First-principles data

Ti6Mn3TlCd2 [Cmmm]
functional: DFT (PBEsol)
enthalpy of formation: -0.19 eV/atom

Zr8As3P [I4mm]
functional: DFT-LDA
remark: doubtful: it includes the strain energy of another functional's geometry
enthalpy of formation: -0.99 eV/atom

V₂Pd₅Pt [I4/mmm, #139]
functional: SevenNet-0 (machine-learned potential)
enthalpy of formation: -0.28 eV/atom

Ta₅Rh [P4/mmm, #123]
functional: r2SCAN+SOC
enthalpy of formation: -0.20 eV/atom

Cu2CaSnSe3S [Cm]
functional: DFT-LDA
remark: doubtful: it includes the strain energy of another functional's geometry
enthalpy of formation: -0.66 eV/atom

GaInNAs [Pmn21]
functional: PET-MAD-S 1.6 (machine-learned potential)
enthalpy of formation: -0.25 eV/atom

Zn₂SnSiAs₃P [P1, #1]
functional: DFT-LDA
remark: doubtful: it includes the strain energy of another functional's geometry
enthalpy of formation: -0.17 eV/atom

MnFe₂In₃ [Cmmm, #65]
functional: HSE06 hybrid DFT
enthalpy of formation: 0.07 eV/atom

Cd₂HgS₃ [Imm2, #44]
functional: DFT (PBEsol)
enthalpy of formation: -0.47 eV/atom

PbSi₅C₆ [P31m, #157]
functional: DFT (PBEsol)
enthalpy of formation: 0.07 eV/atom

RbMgBiCl6 [P312]
functional: r2SCAN+rVV10
enthalpy of formation: -1.81 eV/atom

TiIr7 [Fm-3m]
functional: DFT-LDA
enthalpy of formation: -0.39 eV/atom

Ba₅Bi₂O₂ [P4/mmm, #123]
functional: WC
enthalpy of formation: -1.82 eV/atom

Zr₃Ge [Pm3̄m, #221]
functional: mBEEF
enthalpy of formation: -0.41 eV/atom

SrCaCu₂ [Amm2, #38]
functional: r2SCAN meta-GGA
enthalpy of formation: -0.06 eV/atom

In₃AlN₂Sb₂ [Cm, #8]
functional: HSE06 hybrid DFT
remark: doubtful: it includes the strain energy of another functional's geometry
enthalpy of formation: 0.11 eV/atom